DFT results

benitoite-type BaSi₄O₉, O-site C (C(O)), 6k site at (0.4, 0.26, 0.25), growth conditions most favorable to the defect | r2SCAN with HSE06 band edges (remark: further charges may be stable) | formation energy with Fermi level at valence band top (charge +4): -2.89 eV | formation energy with Fermi level at valence band top (charge +3): -1.54 eV | formation energy with Fermi level at valence band top (charge +2): 0.28 eV
monoclinic Ba₂BiTaO₆, Ba on the Bi site (Ba(Bi)), at the allowed chemical potentials that minimize its formation energy | r2SCAN with HSE06 band edges (remark: The perfect crystal gains by a distortion that a defect or a carrier set off in another calculation, so it is probably unstable at 0 K, and these numbers are for the undistorted form) | formation energy with Fermi level at valence band top (charge -1): 1.23 eV
Y₃IrO₇ (Cmcm) | r2SCAN | field gradient Vzz (Ir): 21.6 ×10²¹ V/m² | field gradient's asymmetry (Ir): 0.85 | quadrupole coupling size (Ir): 426 MHz | highest NQR line (Ir): 237 MHz
amorphous zirconium-silicon (60 at.% Zr and 40 at.% Si) | r2SCAN (remark: a learned potential made the glass) | Young's modulus: 122.217 GPa
PtAg₅ (Cm) | r2SCAN | field gradient Vzz (Pt): -8.07 ×10²¹ V/m² | field gradient's asymmetry (Pt): 0.30
ZrMnGe (Pnma) | r2SCAN + spin-orbit coupling | magnetic anisotropy constant: 0.0052 MJ/m³ | magnetic anisotropy energy: 0.0017 meV per magnetic atom
La₃Co₃Au (P2₁/m) | r2SCAN | sizes of spin moments (with spin-orbit coupling, Co): 1.60 μB
MnAl₂Si (P6₃/mmc) | r2SCAN (remark: The state that began with all its spins parallel has lost its moments, and lies 12 meV per spin above this order in r2SCAN, which is far less than parallel spins do in the model. So its spins don't follow the model, and none of these values can be relied on) | Neel temperature: 96 K | mean field temperature: 190 K | Curie Weiss temperature: -293 K | fastest magnon speed: 120 km/s
Ta2Ru3Sn (Pmmm) | r2SCAN | volume: 16 Å³/atom
RbIrO₄ (C2/c), Ir-193 Moessbauer spectrometry | r2SCAN | quadrupole splitting (Ir): 0.88 mm/s | field gradient Vzz (Ir): 5.47 ×10²¹ V/m² | field gradient's asymmetry (Ir): 0.48
Cs₂Hg₂NiBr₈ (C2/m) | r2SCAN+U+rVV10 shifted to the HSE06 gap | onset of direct absorption at 1 per μm: 3.38 eV | calculated onset above band gap: 0.42 eV | onset of direct absorption at 10 per μm: 3.85 eV | direct absorption at 589 nm: 0.00 per μm | efficiency of an ideal solar cell 0.5 μm thick by direct absorption: 1.8 %
cubic PbS(100) on a tetragonal LaCuOSe(100) substrate | r2SCAN+rVV10 with HSE06 band edges (remark: this method missed its lab check) | conduction offset (film less substrate): -1.89 eV
Rb₅InPb₈ (R3̄m) | r2SCAN + spin-orbit coupling (remark: The undoped crystal's own electrons and holes change the coefficient by 10 μV/K or more up to 10¹⁹ per cm³ at 600 K and up to 10²⁰ at 900 K, and the second set's often at heavier doping and lower temperature too. Those values hang on the gap, and on giving electrons and holes the same relaxation time. r2SCAN usually makes a gap too narrow. HSE06 gives these bands a gap of 0.50 eV) | undoped Seebeck coefficient (900 K): 7 μV/K
TbTaO4 (C2/c), Co on Ta's site, in the growth that favours it most | r2SCAN with HSE06 band edges | formation energy with Fermi level at valence band top (charge +2): 0.43 eV
P63mc CdS(0001)A on Fm-3m PbS(111) | r2SCAN+rVV10 | work of separation: 0.64 J/m² | shortest distance across: 2.57 Å | interface dipole: 0.60 eV
SrIrO₃ (C2/c), Ir-193 Moessbauer spectrometry | r2SCAN | quadrupole splitting (Ir): 1.12 mm/s | field gradient Vzz (Ir): 7.19 ×10²¹ V/m² | field gradient's asymmetry (Ir): 0.19